PBEsol run on Y2Sc2AlN5 [C2/m], (100) surface, 18.8 Å film (remark: doubtful: the gap is so narrow that the bands may be crossed or inverted) finished: computed minimum direct band gap = 0.033 eV
HSE06 run on Sr2NbN3 [C2/c], (001) surface, 18.7 Å film finished: computed minimum direct band gap = 2.827 eV